Computed values

## TaWN2 (P31m)
HISS results
calculated bandgap energy: 0.0 eV

## In6P3Sb2As (C2/m)
HISS+SOC results
calculated bandgap energy: 0.0 eV

## Rb2K2Na4SeS3 (I4mm)
DFT (PBEsol) results
remark: doubtful
orientationally averaged effective hole mass (harmonic average): 1.343 m_e

## HfCoNiSi3 (R3m), +1% biaxial strain in the (0001) plane
SCAN results
average DOS within approximately ±0.2 eV of the Fermi level: 0.333 states/eV per atom